crystal, space group, system, functional, average outward displacement of the defect's nearest neighbors [Å], largest displacement magnitude among host-lattice atoms [Å]
3R-gallium(II) selenide, -, "neutral Se-on-Ga antisite (site 1 of 2), +2% biaxial strain in the (0001) plane, 28-atom supercell", PBE+D3(BJ), 0.201, 0.465
ZrTiS4, #164, "neutral vacancy on the Ti sublattice, 24 atoms/cell", PBE+D3(BJ), -0.018, 0.100
W3MoO12, #25, "neutral vacancy on the O sublattice (site 1 of 5), 32 atoms/cell", GGA-PBE, 0.433, 0.433
HfTiSi4, #2, "neutral vacancy on the Si sublattice (next to 2 Hf, 2 Si and 4 Ti), 36 atoms/cell", GGA-PBEsol, -0.060, 0.436
Ag3Co3Sn2, #166, "neutral vacancy on the Co sublattice (11-fold site), 32 atoms/cell", GGA-PBE, -0.012, 0.104
In4GaAlN6, P3m1, "neutral In vacancy (site 3 of 4), 36-atom cell", GGA-PBEsol, 0.099, 0.168
MoRuP, #157, "neutral Ru-on-Mo antisite, 27 atoms/cell", GGA-PBE, 0.002, 0.038
VMn, #221, "neutral vacancy on the Mn sublattice, 32 atoms/cell", LDA, -0.048, 0.048
NbWS2Se2, #156, "neutral vacancy on the Se sublattice (next to 3 W), 24 atoms/cell", PBE+D3(BJ), -0.055, 0.066
InGaN2, #160, "neutral vacancy on the Ga sublattice, 28 atoms/cell", GGA-PBEsol, 0.327, 0.385
In2PAs, R3m, "neutral In vacancy (next to 1 As and 3 P), 28-atom cell", GGA-PBE, -0.121, 0.292
HfTi3N4, #12, "neutral Hf-on-Ti antisite (site 1 of 2), 32 atoms/cell", GGA-PBEsol, 0.038, 0.046
Cd2Zn2S3Te, #25, "neutral vacancy on the Cd sublattice (next to 2 S and 2 Te), 32 atoms/cell", GGA-PBE, -0.303, 0.595
LuBi2O4Cl, P4/mmm, "neutral Cl vacancy, 32-atom cell", GGA-PBE, 0.004, 0.020
Be4CuAl, Cm, "neutral Be vacancy (12-fold site), under -4.5% of biaxial strain in the (110) plane, 36-atom cell", GGA-PBE, -0.014, 0.099
Al2PAs, #160, "neutral vacancy on the P sublattice, 52 atoms/cell", LDA, -0.216, 0.629